DFT-r2SCAN gives KRu4O8 [I4/m] a wavelength at the reflectance minimum of 520 nm and a R at the reflectance dip of 17 %. DFT-r2SCAN predicts that V3Cr2Ru [P4/mmm, #123] has a free-carrier plasma frequency of 4.76 eV, a root-mean-square Fermi velocity of 5.12 ×10⁵ m/s, a figure of merit ρ0λ of 12.7 ×10⁻¹⁶ Ω m², a min. plasma freq. of 4.26 eV, a maximum plasma frequency of 5.00 eV and a resistivity scaling figure of merit ρλ for the best axis of 11.7 ×10⁻¹⁶ Ω m². DFT-r2SCAN predicts that Hf2ON2 [P1, #1] has an electron DOS effective mass of 0.66 m_e, a 300 K effective density of conduction-band states NC of 1.3e+19 cm^-3, a splitting between the lowest and second-lowest conduction bands of 0.67 eV, a hole eff. mass of 2.8 m_e, a mh* (DOS) of 5.3 m_e and an effective valence band density of states (300 K) of 3.1e+20 cm^-3. DFT-HSE06 gives Cu2ZnO4 [I41/a, #88] a calculated minimum direct band gap of 2.05 eV and a calculated band gap with SOC of 2.02 eV.